DFT results

CuNbSe2 (11-20) (space group No. 186), 5.3 Å thin film by PBEsol → workfunction 4.66 eV
Br2CdCl2Rb2 (space group No. 139), neutral Rb vacancy, 35-atom supercell by r2SCAN → average nearest-neighbor outward relaxation at the defect site 0.128 Å, max. displacement of host atoms 0.218 Å
Ca2Mg2Cu (space group R-3m), (11-20) surface, 7.8 Å film by r2SCAN → average nearest-neighbor distance 2.792 Å, vertical distance between the film's topmost and bottommost nuclei 5.309 Å, shortest nearest-neighbor distance 2.648 Å
Mg7Sb (space group No. 187), neutral Mg vacancy (site 1 of 3), 48-atom supercell by r2SCAN (remark: doubtful) → average DOS within approximately ±0.4 eV of the Fermi level 0.391 states/eV per atom
AgW5 (010) (space group No. 65), 13.9 Å thin film by HSE06 → workfunction 4.30 eV
Ag2KPSe4 (100) (space group No. 121), 6.8 Å thin film by r2SCAN+rVV10 → specific surface energy 0.29 J m-2
ordered BaLa3Te2.5S1.5 (space group No. 44) by PBEsol → formation enthalpy -1.74 eV per atom
Ir3V (space group No. 221), substitutional Cu on the vanadium site, substituted fraction x = 1/8 by HSE06 (remark: doubtful: it includes the strain energy of another functional's geometry) → substitution energy 2.78 eV
Pt7Pd2 (space group P-31m) by r2SCAN → formation enthalpy -0.02 eV per atom
ZnO2 (space group Pa-3), (110) surface, 8.6 Å film by PBEsol+U (remark: doubtful: it includes the strain energy of another functional's geometry) → specific surface energy 1.47 J m-2
LaTi3O7 (space group P21/m), Cl substituting for O (site 5 of 7), 1 in 28 by r2SCAN (remark: doubtful: a missing or small moment may come from starting with too little spin, or none) → average DOS within approximately ±0.4 eV of the Fermi level 0.392 states/eV per atom
RhSc2Zn (space group No. 225) by HSE06 (remark: doubtful: it includes the strain energy of another functional's geometry) → formation enthalpy -0.78 eV per atom